## low-density amorphous structure of InGaZnO4 at 5.53 grams per cubic centimetre, O atom (neighbours Ga at 1.89 Å (which has 5 O), Zn at 2.02 Å (4 O), In at 2.04 Å (5 O)), defect-free, quenched sample 7
HSE06 ΔSCF on r2SCAN geometries results
remark: not checked against measurements; a learned potential made the glass
O 1s core-level shift (CLS) from the mean O binding energy in the pristine film: -0.02 eV

## diamond cubic Si, complex of substitutional N and an O interstitial, charge -1, atom: O with 2 Si at 1.62 to 1.64 Å, part of the defect
HSE06 ΔSCF on r2SCAN geometries results
remark: such values missed their lab check; one k-point can split like atoms by about 0.3 eV
O 1s binding energy minus that of interstitial oxygen in charge state 0: 0.00 eV

## alpha-quartz SiO2 (P3221), vacancy of O, charge 0, atom: O with 2 Si at 1.61 Å, 3.5 Å from the defect
PBEsol ΔSCF on r2SCAN geometries results
remark: such values missed their lab check
O 1s core-level shift relative to the perfect crystal: -0.09 eV

## amorphous indium gallium zinc oxide with an atomic ratio of In:Ga:Zn = 10:1:1, O atom (neighbours In at 2.08 Å (which has 4 O), Zn at 2.09 Å (5 O), In at 2.11 Å (5 O), In at 2.52 Å (6 O)), defect-free, quenched sample 3
LAK ΔSCF on r2SCAN geometries results
remark: not checked against measurements; a learned potential made the glass
O 1s core-level shift (CLS) from the mean O binding energy in the pristine film: 0.04 eV

## hydroxylated monoclinic HfO2(-111) surface (2.3 terminal OH/nm², 2.3 bridging OH/nm²), O atom (bonded to C and Si, and to Hf of the surface; one of 2 alike) of intact adsorbed Si(OEt)4, coverage 0.76 per nm²
r2SCAN ΔSCF on r2SCAN+rVV10 geometries results
remark: not checked against measurements
O 1s binding energy shift vs. O bound to C and Si in gaseous Si(OEt)4: -0.81 eV
initial-state part of the O 1s shift (relative to O bonded to C and Si in gaseous Si(OEt)4): 0.71 eV
final-state (screening) part of the O 1s shift (relative to O bonded to C and Si in gaseous Si(OEt)4): -1.52 eV

## clean (110) surface of RuAl, O atom (bonded to C, and to Ru of the surface; one of 3 alike) of intact adsorbed Mo(CO)6, coverage 1.00 per nm²
RPBE ΔSCF on r2SCAN+rVV10 geometries results
remark: not checked against measurements; at best metastable, as a reacted form is lower
O 1s XPS chemical shift (work function of the adsorbate-free surface added) from O bound to C in gas-phase molybdenum hexacarbonyl: -3.94 eV

## Ge(001) with an overlayer of HfO2, O atom (bonded to 3 Hf at 1.98 to 2.15 Å; 6.2 Å into the amorphous HfO2 from the interface) in a stack
r2SCAN ΔSCF on HSE06 geometries results
remark: atoms' shifts narrowly missed their lab check; one small model of the interface
oxygen 1s binding energy minus its average over the interior of the amorphous HfO2 layer: -0.03 eV

## wurtzite AlN (#186), O on the N site, charge -1, atom: O with 3 Al at 1.74 to 1.83 Å, part of the defect
HSE06 ΔSCF on r2SCAN geometries results
remark: such values missed their lab check
O 1s BE shift referenced to the oxygen-on-nitrogen defect with charge +1: -3.46 eV

## amorphous In-Ga-Zn oxide (In:Ga:Zn = 1:1:4), O atom (neighbours Zn at 1.99 Å (which has 4 O), Zn at 2.01 Å (4 O), Zn at 2.11 Å (4 O), In at 2.18 Å (6 O)), defect-free, quenched sample 4
r2SCAN ΔSCF results
remark: not checked against measurements; a learned potential made the glass
O 1s core-level shift (CLS) from the mean O binding energy in the pristine film: 0.01 eV

## amorphous indium gallium zinc oxide with an atomic ratio of In:Ga:Zn = 3:1:2, O atom (neighbours Zn at 1.95 Å (which has 4 O), In at 2.06 Å (6 O), In at 2.08 Å (5 O)), defect-free, quenched sample 7
LAK ΔSCF on r2SCAN geometries results
remark: not checked against measurements; a learned potential made the glass
O 1s core-level shift (CLS) from the mean O binding energy in the pristine film: -0.39 eV

## SiO2 on the polar faces of GaN, O atom (bonded to 3 Si at 1.75 to 1.82 Å; 4.6 Å from the defect's centre; 4.4 Å into the amorphous SiO2 from the interface at the Ga face (0001) of GaN) at an O vacancy (charge +2; 3.6 Å into the amorphous SiO2 from the interface at the Ga face (0001) of GaN) in a stack
PBEsol ΔSCF on HSE06 geometries results
remark: atoms' shifts narrowly missed their lab check; one small model of the interface; atoms move off their sites
O 1s binding energy shift relative to the average inside the defect-free amorphous SiO2: 2.68 eV
oxygen 1s chemical shift excluding final-state screening, referred to the average photoemission line inside the amorphous SiO2 film without the defect: 3.13 eV
final-state term in ΔE_B(O 1s), taking the interior mean of the defect-free amorphous SiO2 as zero: -0.45 eV

## amorphous indium gallium zinc oxide with an atomic ratio of In:Ga:Zn = 1:1:2, O atom (neighbours Ga at 1.87 Å (which has 4 O), Zn at 2.12 Å (4 O), Zn at 2.12 Å (4 O), In at 2.39 Å (6 O); 3.96 Å from the defect) at an O vacancy holding one H (charge +1; as H on metal; the missing O was bonded to 2 In and 2 Zn; nearest metals In at 1.9 Å, Zn at 2.5 Å, In at 2.6 Å, Zn at 3.0 Å and Zn at 3.4 Å)
r2SCAN ΔSCF results
remark: not checked against measurements; a learned potential made the glass; without the cell's charged background, about 0.2 eV higher per unit of positive charge
O 1s core-level shift (CLS) from the mean O binding energy in the pristine film: 0.03 eV

## SiO2 film on the Si(001) substrate in model 2, O atom (bonded to 2 Si at 1.62 to 1.64 Å with an angle of 130°; 2.6 Å from the defect's centre; 0.2 Å into the Si from the interface) at interstitial H (charge 0; spin moment 1 μB; 1.9 Å into the Si from the interface) in a stack
PBEsol ΔSCF on HSE06 geometries results
remark: atoms' shifts narrowly missed their lab check; one small model of the interface; the mean of any spin-split line
O 1s CLS vs. the same atom with the defect absent: -0.11 eV

## amorphous indium gallium zinc oxide with an atomic ratio of In:Ga:Zn = 2:1:1, O atom (neighbours In at 2.08 Å (which has 4 O), In at 2.20 Å (5 O), In at 2.22 Å (5 O), In at 2.23 Å (5 O); 2.3 Å from the defect) at an O vacancy (charge 0; the missing O was bonded to 3 In; nearest metals In at 1.7 Å, In at 1.9 Å, In at 2.3 Å, In at 3.1 Å and Ga at 3.3 Å)
LAK ΔSCF on r2SCAN geometries results
remark: not checked against measurements; a learned potential made the glass
O 1s core-level shift (CLS) from the mean O binding energy in the pristine film: -0.13 eV

## aluminum-doped HfO2/SiO2 on (001) silicon, O atom (bonded to 2 Hf at 1.88 to 1.98 Å with an angle of 136°; 4.0 Å into the amorphous HfO2 from the SiO2/HfO2 interface nearest the channel's upper face) in a stack
HSE06 ΔSCF results
remark: atoms' shifts narrowly missed their lab check; one small model of the interface; includes this model's interface dipole
O 1s binding energy minus its mean inside the amorphous SiO2 on the top side of the channel: -1.40 eV

## β-Si3N4(10-10) slab terminated by 4.5 NH2 and 4.5 NH per square nanometer of surface, O atom (bonded to N and Si of the surface; accepting 2 H bonds from N) of reacted atomic O (turned into H2NO (with NH2 from the slab, on Si)), coverage 0.76 per nm²
HSE06 ΔSCF on r2SCAN+rVV10 geometries results
remark: not checked against measurements; other products may be lower
O 1s XPS peak shift in binding energy, referenced to O with 2 bonded H neighbours in H2O vapour: -3.03 eV

## β-Ga2O3, complex of a Ga monovacancy and a H interstitial, charge -2, on the Ga site with 4 O at 1.84 to 1.87 Å, the Ga site with 4 O at 1.84 to 1.87 Å and the Ga site with 4 O at 1.84 to 1.87 Å, atom: O with 1 H at 0.97 Å and 2 Ga at 1.94 Å, 1.0 Å from the defect
r2SCAN ΔSCF results
remark: such values missed their lab check
O 1s core-level shift relative to the same site in the perfect crystal: 0.64 eV
O 1s BE shift referenced to the mean over O sites in the pristine host: 0.42 eV
initial-state term of ΔE_B(O 1s) (defective minus perfect crystal, same site): -0.01 eV
final-state relaxation contribution to the O 1s BE shift from the perfect-lattice value at the same site: 0.65 eV

## B4 ZnO, complex of F on the O site and Li on the Zn site, charge 0, atom: O with 1 Li at 1.93 Å and 3 Zn at 1.93 to 1.94 Å, 1.9 Å from the defect
PBEsol ΔSCF on r2SCAN geometries results
remark: such values missed their lab check
O 1s core-level shift relative to the perfect crystal: -0.55 eV

## Ru(0001)/a-SiO2/Ru(0001) stack with 1.1 extra O atoms per nm², O atom (bonded to 2 Si at 1.62 to 1.67 Å with an angle of 127°; 2.6 Å from the defect's centre; 4.1 Å into the amorphous SiO2 from the electrode's outer plane) at an O vacancy (3.8 Å into the amorphous SiO2 from the electrode's outer plane) in a stack
r2SCAN ΔSCF results
remark: atoms' shifts narrowly missed their lab check; one small model of the interface
O 1s CLS vs. the same atom with the defect absent: -0.43 eV

## 4H-SiC/SiO2 heterostructure formed on the polar faces (model no. 4), O atom (bonded to 1 H at 1.01 Å and 2 Si at 1.76 to 1.77 Å; 3.2 Å from the defect's centre; 0.9 Å into the amorphous SiO2 from the interface at the Si face (0001) of 4H-SiC) at a regular C-C bond (charge +2; 1.2 Å into the 4H-SiC from the interface at the Si face (0001) of 4H-SiC) in a stack
r2SCAN ΔSCF on HSE06 geometries results
remark: atoms' shifts narrowly missed their lab check; one small model of the interface; a bond of the stack has broken
O 1s binding energy shift relative to the average inside the defect-free amorphous SiO2: 2.58 eV